## CsK2BN2 (I4/mmm)
DFT-HSE06 results
calculated band gap: 3.1 eV

## hexagonal CdRbAs (P6₃/mmc)
DFT-HSE06 results
calculated band gap: 0.4 eV

## monoclinic GaGe₁₄VO₃₂ (Cm)
r²SCAN+rVV10 results
calculated band gap: 0.6 eV

## trigonal Th₃LaN₅ (P3m1)
DFT-HSE06 results
calculated band gap: 1.7 eV

## (H3O)Br (R3m)
DD-r²SCANH with spin-orbit coupling results
calculated band gap: 7.6 eV

## triclinic Sn₄Sr₃Se₇ (P1)
DFT-r2SCAN results
calculated band gap: 1.0 eV

## rhombohedral HfLi₂I₆ (R3̄)
DFT-HSE06 results
calculated band gap: 3.0 eV

## tetragonal Rb₂PtCl₄ (rubidium tetrachloroplatinate(II)) (P4/mmm)
r²SCAN+rVV10 results
calculated band gap: 2.2 eV

## monoclinic Be₇Te₅Se₂ (P2₁)
DD-r²SCANH with spin-orbit coupling results
calculated band gap: 3.3 eV

## rhombohedral ScAs₂Te₂ (R3̄m)
r²SCAN+rVV10 results
calculated band gap: 0.0 eV

## PdAl (P213)
DFT-r2SCAN results
calculated band gap: 0.0 eV

## tetragonal AlTlS₂ (I4/mcm)
DFT-HSE06 results
calculated band gap: 1.3 eV

## tetragonal Ni₂BaB₂C (I4/mmm)
DFT-r2SCAN results
calculated band gap: 0.0 eV

## monoclinic TiRb₂Cl₄F₂ (C2/m)
DFT-HSE06 results
calculated band gap: 3.5 eV

## rhombohedral Y₂CAt₂ (R3̄m)
DFT-HSE06 results
calculated band gap: 0.8 eV

## tetragonal ScSF (I4/m)
DFT-r2SCAN results
calculated band gap: 2.6 eV

## vacancy-ordered double perovskite K2TiCl6 (Fm-3m)
evGW0 results
calculated band gap: 5.3 eV

## RbNaMg2H6 (Fm-3m)
DFT-HSE06 results
calculated band gap: 3.6 eV

## rhombohedral CuBa₂O₂Br (R3̄m)
DFT-HSE06 results
calculated band gap: 3.8 eV

## rock-salt CaS (Fm-3m)
evGW0 results
calculated band gap: 4.6 eV
lab value: band gap = 4.43 eV (NaCl structure, 2 K, indirect, X-Gamma)

## tetragonal BiPd₆Sr (P4/mmm)
DFT-r2SCAN results
calculated band gap: 0.0 eV

## cubic double perovskite PMW
HSE06 with spin-orbit coupling results
calculated band gap: 3.4 eV

## Be4SbTe2I (I-42m)
DFT-HSE06 results
calculated band gap: 2.2 eV

## trigonal RhCuRb₂Cl₆ (P3̄m1)
DFT-HSE06 results
calculated band gap: 1.8 eV

## orthorhombic AlLiGeO₄ (Imma)
TASK results
calculated band gap: 5.9 eV

## orthorhombic LiMoO₆P (Fddd)
DFT-r2SCAN results
calculated band gap: 3.2 eV

## scheelite-type strontium chromate(VI)
r²SCAN+rVV10 results
calculated band gap: 2.7 eV
lab value: SrCrO4 (P21/c): band gap = 2.44 eV

## ZnPdF6 (R-3)
DFT-HSE06 results
calculated band gap: 3.9 eV

## tetragonal TiCaN₂ (P4/nmm)
DFT-r2SCAN results
calculated band gap: 1.2 eV

## K2Ac2Bi2O (I4/mmm)
DFT-HSE06 results
calculated band gap: 0.2 eV

## tetragonal SnSrBaO₄ (I4mm)
DFT-HSE06 results
calculated band gap: 4.5 eV

## orthorhombic Cu₂Gd (Imma)
DFT-r2SCAN results
calculated band gap: 0.0 eV